| Formula | Symmetry | Functional | Result |
|---|---|---|---|
| orthorhombic BaYAlO4 (barium yttrium aluminum oxide) | #74 | vdW-DF-C09 | hole mass (harmonic mean over directions) 1.247 m_e |
| C2H4O2SSe | Pc | rev-vdW-DF2 | hole mass (harmonic mean over directions) 1.595 m_e |
| hexagonal SnMg2F6 (tin magnesium fluoride) | #189 | SCAN | hole mass (harmonic mean over directions) 2.999 m_e |
| tetragonal CdSnMg2Te4 (cadmium tin magnesium telluride) | #82 | GGA-PBEsol | hole mass (harmonic mean over directions) 0.550 m_e; median energy of the optical transitions 3.804 eV |